- O vacancy with added N near the amorphous Al2O3/amorphous InGa3Zn2O8 interface, depth in a-Al2O3 = 0.4 Å, relative to interface 2: HSE06 (remark: one site in one model; includes a wider rearrangement of the stack; not checked against measurements) E_b(N) at constant q = +1 (vs. free N atom, E_b > 0 means bound) 5.84 eV
- O vacancy with added N near the amorphous Al2O3/amorphous In3GaZn2O8 interface, depth in a-In3GaZn2O8 = 0.4 Å, relative to interface 1: r2SCAN (remark: one site in one model; a lower structure may be missing; not checked against measurements) E_b(N) at E_F = E_V of a-In3GaZn2O8 (vs. free N atom, E_b > 0 means bound) 0.15 eV, dissociation energy for release of a free N atom, E_F at midgap of a-In3GaZn2O8 1.04 eV, energy required to remove the N atom to a free atom, with the Fermi level at the CBM of amorphous In3GaZn2O8 2.22 eV
- O vacancy with added N near the amorphous SiO2/amorphous InGaZnO4 interface, depth in a-SiO2 = 0.3 Å, relative to interface 1: HISS (remark: one site in one model; a nearby site is lower; a lower state of another sort isn't counted; includes a wider rearrangement of the stack; not checked against measurements) E_b(N) at constant q = +2 (vs. free N atom, E_b > 0 means bound) 2.52 eV, dissociation energy for release of a free N atom, E_F at midgap of a-InGaZnO4 3.45 eV
- O vacancy with added N near the amorphous Al2O3/amorphous InGaZnO4 interface, depth in a-InGaZnO4 = 2.4 Å, relative to interface 1: HSE06 (remark: one site in one model; not checked against measurements) E_b(N) at constant q = 0 (vs. free N atom, E_b > 0 means bound) 4.08 eV